Simulation summary

DFT (r2SCAN) predicts that a neutral Ni vacancy (site 3 of 3) in CoNi3Cu2Al6 in Amm2 (24-atom cell, from the pure elements) has an energy of formation of 1.22 eV.